r²SCAN predicts that monoclinic IrLaF7 (P2_1/c, No. 14) has a net magnetic moment μ of 0.00 μB per atom.
r²SCAN gives FePd5Cu6 (Immm) a ħω_p of 4.91 eV, an rms electron group velocity at E_F of 4.90 ×10⁵ m/s, a product of resistivity and mean free path of 12.2 ×10⁻¹⁶ Ω m², a smallest intraband plasma frequency of 4.60 eV, a largest principal plasma frequency of 5.15 eV and a ρλ product along the best axis of 10.6 ×10⁻¹⁶ Ω m².
r²SCAN+rVV10 predicts that RbAgAuBr6 (P1) has a net magnetic moment μ of 0.11 μB per atom.
r²SCAN+rVV10 gives triclinic C11H12N4O8Zn2 (P-1, No. 2) a 44 component of the elastic stiffness tensor in Voigt notation of 9.0 GPa, a 55 component of the elastic stiffness tensor in Voigt notation of 8.2 GPa, a 66 component of the elastic stiffness tensor in Voigt notation of 11.3 GPa, a 14 component of the elastic stiffness tensor in Voigt notation of 2.1 GPa, a 15 component of the elastic stiffness tensor in Voigt notation of -4.9 GPa and a 16 component of the elastic stiffness tensor in Voigt notation of 2.1 GPa.